Computed values

Within r2SCAN, CaScNi2As2 [#194] is found to have a real part of the dielectric constant at a wavelength of 633 nm of 8.8 and an imaginary permittivity ε″ at 633 nm of 13.
VMo3Cr4 [Pmmm] was studied in r2SCAN, where its real part of the dielectric constant at a wavelength of 633 nm equals 8.5 and its imaginary permittivity ε″ at 633 nm equals 37.
Zr4PdN2 [#63] was studied in r2SCAN, where its real part of the dielectric constant at a wavelength of 633 nm equals 0.23 and its imaginary permittivity ε″ at 633 nm equals 17.
Sc6Rh5Pt [#65] was studied in r2SCAN, where its real part of the dielectric constant at a wavelength of 633 nm equals -6.4 and its imaginary permittivity ε″ at 633 nm equals 10.
Within r2SCAN, Ca2Au4Al3Ge [#115] is found to have a real part of the dielectric constant at a wavelength of 633 nm of -17 and an imaginary permittivity ε″ at 633 nm of 15.
Rh3PdB2 [#12] was studied in r2SCAN, where its real part of the dielectric constant at a wavelength of 633 nm equals -7.4 and its imaginary permittivity ε″ at 633 nm equals 19.
La6Cu5Ga [Cmmm] was studied in r2SCAN, where its real part of the dielectric constant at a wavelength of 633 nm equals -3.1 and its imaginary permittivity ε″ at 633 nm equals 17.
CaMnCoC2 [#119] was studied in r2SCAN, where its real part of the dielectric constant at a wavelength of 633 nm equals 2.6 and its imaginary permittivity ε″ at 633 nm equals 12.
YRh4Sn6 [#121] was studied in r2SCAN, where its real part of the dielectric constant at a wavelength of 633 nm equals 14 and its imaginary permittivity ε″ at 633 nm equals 18.
ScGeSi [#63] was studied in r2SCAN, where its real part of the dielectric constant at a wavelength of 633 nm equals -3.4 and its imaginary permittivity ε″ at 633 nm equals 19.
SrPd2Sn2 [#11] was studied in r2SCAN, where its real part of the dielectric constant at a wavelength of 633 nm equals -11 and its imaginary permittivity ε″ at 633 nm equals 9.4.
Nb2CoRh [#123] was studied in r2SCAN, where its real part of the dielectric constant at a wavelength of 633 nm equals -5.1 and its imaginary permittivity ε″ at 633 nm equals 32.
Within r2SCAN, SrPtAl9 [P63/mmc] is found to have a real part of the dielectric constant at a wavelength of 633 nm of -8.2 and an imaginary permittivity ε″ at 633 nm of 38.
Within r2SCAN, HfPdGe [P-62m] is found to have a real part of the dielectric constant at a wavelength of 633 nm of 8.8 and an imaginary permittivity ε″ at 633 nm of 16.
Ta2Ni3Pt4 [#12] was studied in r2SCAN, where its real part of the dielectric constant at a wavelength of 633 nm equals 9.9 and its imaginary permittivity ε″ at 633 nm equals 27.
ordered YTe0.8S0.2 [#139] was studied in r2SCAN+rVV10, where its real part of the dielectric constant at a wavelength of 633 nm equals 0.00 and its imaginary permittivity ε″ at 633 nm equals 6.8.